ThRhSi3 (I4mm): calculated and measured properties

Band gap. Calculations give 0.00 eV with LDA, 0.00 eV with r2SCAN+SOC, 0.00 eV with r2SCAN and 0.00 eV with PBEsol. Experiment gives 0 eV (tI10, a metal, no gap).

Superconducting temperature. Calculations give 0.3 K with isotropic Eliashberg theory in PBEsol, 0.21 K with PBEsol+SOC, by Allen and Dynes formula, 0.63 K with r2SCAN, 0.76 K with r2SCAN, by McMillan's formula, 0.78 K with r2SCAN, by Allen and Dynes formula, 0.3 K with anisotropic Eliashberg theory in PBEsol, 0.17 K with PBEsol+SOC and 0.21 K with PBEsol+SOC, by McMillan's formula. Measurements give 1.76 K (tI10).